- Hg2Mg5Se3Te4 (R3m, no. 160): PET-OMat-S+D3(BJ) (machine-learned potential) (remark: without LO-TO splitting) highest phonon wavenumber at q = 0 (without LO–TO splitting) 296 cm⁻¹